h-ScRuSi, (10-10) slab, 11.9 Å film by hybrid DFT (HSE06) (remark: doubtful: it includes the strain energy of another functional's geometry) -> surface energy 2.42 J/m²
calcium gold antimonide CaAuSb [P6_3mc, hexagonal], (11-20) slab, 7.0 Å film by AM05 -> electron affinity 3.53 eV